crystal  space group  theory  result
Pb2ZrTiO6  Amm2  GGA-PBEsol  ρ 7.936 g/cm^3; mean NN distance 2.010 angstrom; length of lattice vector a 7.926 angstrom; b-axis length 5.770 angstrom; lattice parameter c 5.943 angstrom; mean distance between the titanium site and the 6 closest atoms 2.034 angstrom
Sn5S2Se3  C2/m  r²SCAN  ρ 5.686 g/cm^3; mean NN distance 2.933 angstrom; length of lattice vector a 13.92 angstrom; b-axis length 4.201 angstrom; lattice parameter c 10.26 angstrom; conventional unit-cell parameter β 119.4 degrees
Au2InSn  P4/mmm  GGA-PBEsol  ρ 12.61 g/cm^3; mean NN distance 3.003 angstrom; length of lattice vector a 4.707 angstrom; lattice parameter c 3.731 angstrom; mean distance between the gold site and the 12 closest atoms 3.112 angstrom
CoNiGe2  Pmc2_1  DFT-LDA  ρ 8.697 g/cm^3; mean NN distance 2.290 angstrom; length of lattice vector a 3.338 angstrom; b-axis length 5.794 angstrom; lattice parameter c 5.190 angstrom; mean distance between the cobalt site and the 10 closest atoms 2.501 angstrom
Hg4SSe3  P3m1  r²SCAN  ρ 7.753 g/cm^3; mean NN distance 2.635 angstrom; length of lattice vector a 4.325 angstrom; lattice parameter c 14.16 angstrom; mean distance between the mercury site and the 4 closest atoms 2.652 angstrom
W6CdSiSe6  P-6  GGA-PBE  ρ 10.11 g/cm^3; mean NN distance 2.686 angstrom; length of lattice vector a 8.409 angstrom; lattice parameter c 4.607 angstrom; mean distance between the silicon site and the 12 closest atoms 3.244 angstrom
NaLaRu2O6  P4/mmm  GGA-PBEsol  ρ 6.509 g/cm^3; mean NN distance 2.079 angstrom; length of lattice vector a 3.924 angstrom; lattice parameter c 7.623 angstrom; mean distance between the ruthenium site and the 6 closest atoms 1.954 angstrom
MoWS3Se  Pm  r2SCAN+D3(BJ)  ρ 6.784 g/cm^3; mean NN distance 2.421 angstrom; length of lattice vector a 5.545 angstrom; b-axis length 3.202 angstrom; lattice parameter c 6.537 angstrom; conventional unit-cell parameter β 106.3 degrees